First-principles data

According to rev-vdW-DF2, CH<sub>2</sub>OH adsorbed on Rh(111) precovered with 2.5 Me-amd per nm² (1.57 nm² cell, Me-amd: N,N'-dimethylacetamidinate) has a d(C_ads–Rh_surf), shortest of 2.07 Å, a d(O_ads–Rh_surf), shortest of 2.25 Å, a C–H bond length in the adsorbate of 1.10 Å, a C–O bond length in the adsorbate of 1.45 Å and an O–H bond length in the adsorbate of 0.99 Å. According to DLPNO-CCSD(T)/CBS//B3LYP-D4 plus ωB97M-V/SMD solvation, the aqueous reaction H2O + SnF3(OSi(OH)3) → Si(OH)4 + SnF3(OH) (undissociated molecules at 1 mol/L in pure water, no explicit solvent) (remark: checked against only a few measurements) has a ΔG<sub>rxn</sub> at 25 °C of -11.9 kJ/mol. At the DFT (r2SCAN) level, vacancy-mediated Sn diffusion in ZrSi<sub>2</sub> (zirconium disilicide) [Cmcm, #63] (Si-site substitution with a V_Si partner, c < a < b setting) shows a Q<sub>Bader</sub>(Sn), lowest-energy state of -0.32 e, a magnetic moment of the tin atom in the minimum-energy configuration of 0 Bohr magnetons, a relaxation volume in the lowest-energy state of 4.6 Å^3, a minimum Sn-Si distance in the ground state of 2.70 Å and a minimum Sn-Zr distance in the ground state of 2.90 Å. At the r²SCAN with semicore states level, an O atom (bonded to 1 In, 1 Ga and 1 Zn at 1.83 to 2.25 Å) in a-InGaZnO (In:Ga:Zn = 2:1:1) (defect-free, melt-quenched sample 8) (remark: such values missed their lab check; a learned potential made the glass) shows a ¹⁷O quadrupole coupling constant (C_Q) of 5.11 MHz. According to harmonic transition-state theory on RPBE//rev-vdW-DF2, the reaction Zr(CH3CH(CH2)CH3)F3* → Zr(CH3C(CH2)CH3)F3* + H* on Al-terminated D023-ZrAl3(110) (remark: the barrier may be too low, as DFT didn't follow the whole path) has a log10(k<sub>1</sub>/s⁻¹), forward step, T = 200 °C of 10.1, a log10(k<sub>1</sub>/s⁻¹), forward step, T = 300 °C of 10.7, a log10(k<sub>1</sub>/s⁻¹), forward step, T = 400 °C of 11.1 and a 300 °C reverse rate constant per site at unit coverages, log10(k/s⁻¹) of 10.3. According to ωB97M-V/SMD//B3LYP-D4 with no outer waters, the aqueous conversion of [ReO3(C4H5O6)(H2O)] (distorted octahedral, singlet, ligand bound by 1 alcohol O and 1 carboxyl O, protonated at alcohol O and carboxyl O ×2) to [ReO3(C4H5O6)] (trigonal bipyramidal, singlet, ligand bound by 1 alcohol O and 1 alcohol OH, protonated at carboxyl O ×2 and coordinated alcohol O) (balanced by liquid water; ligand, in any protonation state: L-tartrate) (remark: not checked against measurements) has a Gibbs energy change under standard-state conditions at 25 °C of -9.1 kJ/mol. According to hybrid DFT (HSE06), F on O's site in amorphous In-Ga-Zn oxide (In:Ga:Zn = 3:2:1) (at an O site originally bonded to Ga at 1.84 Å, In at 2.08 Å, In at 2.11 Å) (remark: a learned potential made the glass; not checked against measurements; one site in one model) has a Fermi level, counted upwards from the conduction band minimum, at which the ion takes two electrons and parts into a neutral O vacancy and a distant ion (charge +1) of 0.70 eV. According to hybrid DFT (HSE06), a near-interface N_C at a C dangling-bond site (Si_3 back-bonds) in the Al<sub>2</sub>O<sub>3</sub> on 4H-SiC(0001) system (depth 1.0 Å in the 4H-SiC, Al<sub>2</sub>O<sub>3</sub> on C-face (000-1), interface 2) (remark: one site in one model) has a total spin magnetic moment (q = 0) of 0.00 Bohr magnetons, a d<sub>min</sub> of the N atom (bond to Si, q = 0) of 1.769 Å and an IAO-based partial atomic charge on N at total charge 0 of -1.03 e. According to r²SCAN-D4//ωB97X-D3(BJ), the gas-phase dissociative ionization e⁻ + MnCp(CO)2(N2) → MnCp(CO)2 + N2⁺ + 2 e⁻ (remark: the double hybrid and the other functionals disagree; a ground state's spin is unsure) has an E<sub>th</sub> (thermochemical, 0 K) of 16.83 eV. At the PBEsol on rescaled r²SCAN geometries level, a free-standing 1.36 nm diameter [110] nanowire of ScAl [Pm-3m] (36 atoms per repeat, as Al18Sc18, 300 K, current along the wire) (remark: not checked against measurements; functionals differ widely on its moments) shows a conductance in the ballistic limit (Fermi energy shifted by -0.2 eV) of 3.37 G₀, a conductance in the ballistic limit (Fermi energy shifted by -0.1 eV) of 3.65 G₀, a conductance in the ballistic limit (Fermi energy shifted by +0.1 eV) of 5.04 G₀ and a conductance in the ballistic limit (Fermi energy shifted by +0.2 eV) of 3.91 G₀. At the r²SCAN+rVV10 level, a surface O atom (bonded to H and Si, and to Co of the adsorbate; donating an H bond to O; 0.1 Å below the adsorbate-free surface's top heavy atom) beside the adsorbed product of the step O-Co(C5H5)* + H2S → O-Co(SH)* + CpH (earlier: CoCp2 binds at O-H and loses Cp as CpH) on low-cristobalite SiO<sub>2</sub> (101) facet terminated by single silanols at 4.9/nm² (θ = 0.61 nm⁻²) (remark: the product may have lower forms) shows a length of the O–H bond of 0.97 Å, a length of the O–Si bond of 1.66 Å, an O–Co(ads) bond length of 2.08 Å and a r(H···O) as hydrogen-bond donor of 2.20 Å. At the PBE0-D3(BJ) on r²SCAN+rVV10 geometries level, one Ne atom in amorphous TiSi<sub>2</sub>O<sub>6</sub> network (remark: not checked against measurements; a learned potential made the glass) shows an activation energy for permeation, from the gas phase to the top of the easiest path through the glass (median of 5 cells) of 0.49 eV.